First-principles data

tetragonal MnAgZn (space group P4/nmm), Mn_Zn× defect, 24 atoms per supercell / r²SCAN (remark: doubtful) / average outward relaxation of the first-neighbor shell around the defect 0.001 angstrom / displacement d_max of the most displaced host atom 0.252 angstrom
tetragonal RbMgH2F (space group P4/mmm), V_Mg× defect, 40 atoms per supercell / HSE06 / calculated largest energy gap near the Fermi level 3.663 eV / calculated energy of the lowest unoccupied state relative to the highest occupied state 0.000 eV / net spin magnetisation per cell 2 Bohr magnetons / maximum atom-resolved spin moment 0.131 Bohr magnetons